| crystal | case | method | remark | result |
|---|---|---|---|---|
| baddeleyite-type hafnium oxide | As_O, Wyckoff position 4e, coordinated by 3 Hf and 1 O at an average distance of 2.19 Å | r2SCAN with HSE06 band edges | the host's gap may be too narrow; this method missed its lab check | (+/−) charge transition level above the VBM 3.45 eV; (+/−) charge transition level below the CBM 2.23 eV |
| amorphous In-Ga oxide (In:Ga = 1:2) | O atom (neighbours Ga at 1.81 Å (which has 3 O), Ga at 2.04 Å (5 O), In at 2.19 Å (5 O); 2.83 Å from the defect) at an O vacancy (charge +1; the missing O was bonded to 4 Ga; nearest metals Ga at 1.9 Å, Ga at 2.3 Å, Ga at 2.3 Å, Ga at 2.4 Å and Ga at 3.2 Å) | r2SCAN | not checked against measurements; a learned potential made the glass; this form is never the stable one in HSE06 | ¹⁷O isotropic hfcc -27.7 MHz; principal value of A(¹⁷O) with the smallest magnitude -13.2 MHz; ¹⁷O HFC tensor principal value of intermediate magnitude -14.0 MHz; largest-magnitude principal value of the ¹⁷O hyperfine tensor -55.8 MHz |
| OH-terminated a-MoO3 (4.1 OH/nm²) as a model for molybdenum native oxide | reaction OH* + aniline → NHPh* + H2O, 1.46 nm² surface unit cell | rev-vdW-DF2//r2SCAN+rVV10 | r2SCAN+rVV10 missed its lab check on barriers; one patch of a glass that a learned potential made | apparent activation energy relative to the separated reactants 0.39 eV |
| gaseous HfHF | name: fluorohydridohafnium | ωB97M-V//ωB97X-D3(BJ) | spin-contaminated | ground-state multiplicity 1 |
| amorphous Si3N4 with 4.3×10¹⁴ cm⁻² NH2 and 4.3×10¹⁴ cm⁻² NH | reaction [C5H7O2]* + MoCp2H2 → H* + [C5H7O2]MoH(C5H5)2 (MoCp2H2 = bis(cyclopentadienyl)dihydridomolybdenum) at a full inhibitor layer of acetylacetone (enol) (bound by Hacac + NH2* → C5H7O2* + NH3; 3.4 per nm²), 10 Pa gas pressure, 1.16 nm² cell | transition-state theory on r2SCAN+rVV10 | not checked against measurements; a structure isn't fully relaxed; from a constrained structure, not a true saddle; its edge-sharing tetrahedra may be unusually reactive; one patch of a glass that a learned potential made; the final products' energy is unknown; the slab has a lower form; with estimated vibrations | log10 of the net rate per site in s⁻¹ at 150 °C, ignoring competing reactions -69.4; log10 of the net rate per site in s⁻¹ at 250 °C, ignoring competing reactions -56.5; log10 of the net rate per site in s⁻¹ at 350 °C, ignoring competing reactions -47.7 |
| amorphous InGaZnO4 (cooled at 3 K/ps) | Ga atom (bonded to 5 O at 1.88 to 2.16 Å), defect-free, quenched sample 4 | LAK on r2SCAN geometries | such values missed their lab check; a learned potential made the glass | C_Q(⁷¹Ga) -11.3 MHz |
| cubic gallium arsenide | H_As, defect charge +2, H in a relaxed off-site position, scattering by free carriers excluded | PBEsol (partly with r2SCAN force constants) + T-matrix and Boltzmann transport | the same calculation in r2SCAN missed its lab check on dopants that give free carriers; the defect's scattering is probably a little low; rough, as an atom is too loosely held to be harmonic | κph (T = 300 K, n_def = 1 × 10¹⁷ cm⁻³) 35.6 W/(m K); lattice thermal conductivity (LTC) with 1 × 10^18 defects/cm^3 at T = 300 K 33.2 W/(m K); lattice thermal conductivity at 300 K for a defect concentration of 1 × 10¹⁹ cm⁻³ 23.6 W/(m K); lattice thermal conductivity κL (300 K, 1e20 defects/cm³) 10.7 W/(m K); 300 K lattice thermal conductivity at a defect density of 1E21 cm-3 3.39 W/(m K) |
| C at the (10-12)[1-210] symmetric tilt grain boundary in hcp Ru | one solute atom per 0.69 nm² | RPBE | only its sign in r2SCAN was checked against measurements | Rice-Wang embrittlement energy per solute atom, signed negative for embrittlers and positive for cohesion enhancers, solute not redistributed after cleavage -0.34 eV |